Cd3B2Si3C2 (P-6m2) by SCAN (remark: doubtful: it includes the strain energy of another functional's geometry) => formation enthalpy 0.75 eV atom⁻¹
LiOH (P4/nmm), -1% biaxial strain in the (001) plane by HSE06@PBE => calculated smallest valence-to-conduction band gap at the same k-point 6.199 eV
B2 AlRu, under uniaxial strain of +1.2% in the [001] direction by r²SCAN => electronic DOS in a window of about ±0.2 eV centered on the Fermi energy 0.775 states/eV per atom, mean carrier speed at the Fermi energy 5.657 10⁵ m/s
STeTi, isolated sheet by GGA-PBEsol => electronic DOS in a window of about ±0.2 eV centered on the Fermi energy 0.309 states/eV per atom
Cd2O4SnZn (Pm), +1.2% (001) biaxial strain by r2SCAN+D3(BJ) => longest center-to-vertex distance in the Zn coordination polyhedron 2.038 Å, out-of-plane strain ε⊥ for the (001) orientation -1.715 %
CuPt-ordered Ga2PAs (R3m), +1.5% biaxial strain in the (11-20) plane by GW (G0W0 from PBE) => calculated Eg 1.59 eV; vs observed: unstrained GaP0.5As0.5 (alloy, F-43m): band gap = 2.05 eV
murdochite-type Mg6MnO8 by GGA-PBEsol (remark: doubtful: it includes the strain energy of another functional's geometry) => formation enthalpy -2.64 eV atom⁻¹
MgMnSSe (R3m) by MACE-MPA-0 (machine-learned potential) (remark: not the ground state) => single-crystal elastic constant C44 33.73 GPa
Re2S3Se (P3m1) by PBE+D3(BJ) => ρ 8.752 g/cm³, mean NN distance 2.413 Å, unit-cell parameter a 3.140 Å, cell length c 12.17 Å, average distance from the Re site to its 6 nearest neighbors 2.433 Å
ordered Sc0.5In0.5N (P3m1) by GGA-PBE => Hill-averaged shear modulus GH 47.91 GPa, Young's modulus (Voigt–Reuss–Hill average) 128.0 GPa, single-crystal elastic constant C11 211.3 GPa, single-crystal elastic constant C12 109.9 GPa, single-crystal elastic constant C13 93.97 GPa
ordered InP0.75As0.125Sb0.125 (Cm) by PET-MAD-S 1.6 (machine-learned potential) => softest optical mode frequency at q = 0 (negative if unstable) 36.20 1/cm
Ag2Al2Cu (R3m) by PET-OMat-S (machine-learned potential) => single-crystal elastic constant C44 32.78 GPa, νH 0.339, longitudinal sound velocity vl (polycrystalline) 4.539 km/s, aggregate shear-wave velocity VS 2.239 km/s, θD^el 297.2 K